{"formula": "bismuth orthotantalate", "sg": "Cmc2₁, #36", "case": "ε_[100] = -0.75%, uniaxial", "xc": "PBE", "longest O–neighbour distance in the first coordination sphere [Å]": 2.389, "average strain perpendicular to the loading direction [%]": 0.330}